At the r2SCAN level, PbAs (space group Fm-3m) shows a ΔEf of 0.01 eV atom⁻¹.
According to r2SCAN+rVV10, Ca2PbBr6 (space group P-31m) has a ΔEf of -1.86 eV atom⁻¹.
At the r2SCAN+rVV10 level, KInS2 (space group C2/c) shows a ΔEf of -1.16 eV atom⁻¹.
At the r2SCAN level, zircon-type scandium orthophosphate (space group I4_1/amd) shows a ΔEf of -3.16 eV atom⁻¹.
According to r2SCAN, Ti2SnO5 (space group P2_1/c) has a ΔEf of -2.82 eV atom⁻¹.
According to HSE06, CuAlSbI (space group R3m) has a ΔEf of -0.28 eV atom⁻¹.
According to r2SCAN+rVV10, NbS2Cl2 (space group Cm) has a ΔEf of -1.18 eV atom⁻¹.
According to rev-vdW-DF2, CsInTeCl6 (space group F-43m) has a ΔEf of -1.19 eV atom⁻¹.
According to r2SCAN+rVV10, SrGeSeS (space group Cmc2_1) has a ΔEf of -1.38 eV atom⁻¹.
According to r2SCAN, Sc2WO6 (space group P2_12_12) has a ΔEf of -3.20 eV atom⁻¹.
According to r2SCAN+rVV10, MgAlTe2Br (space group P3m1) has a ΔEf of -0.94 eV atom⁻¹.
According to r2SCAN, Cd2SnBr6 (space group P-31m) has a ΔEf of -0.95 eV atom⁻¹.